Calculated properties

At the DFT (r2SCAN) level, the (202̄1) face of MoN₂Ta [P6̄m2] shows a surface energy of 2.12 J/m2.

According to DFT (r2SCAN), the (0001) surface of alpha-PtO2 [P-3m1] has a surface energy of 0.06 J/m2.

At the r2SCAN+rVV10 level, the (010) face of Cu₇In₃Pd₈ [Cmmm] shows a surface energy of 1.78 J/m2.

According to DFT (r2SCAN), the (001) face of FNbO₃Sn [Pna2₁] has a surface energy of 0.54 J/m2.

At the DFT (r2SCAN) level, the (010) face of B₉Mn₈Si₂V [Cmcm] shows a surface energy of 1.91 J/m2.

According to DFT (r2SCAN), the (10-2) surface of Ba3AgWO6F [P21] (remark: perhaps lowered by a distortion) has a surface energy of 0.65 J/m2.

According to r2SCAN+rVV10, the (001) face of Ag₂CdSSnTe₃ [Cm] has a surface energy of 0.33 J/m2.

According to DFT (r2SCAN), the (010) face of BMoTc₂ [Cmcm] has a surface energy of 2.93 J/m2.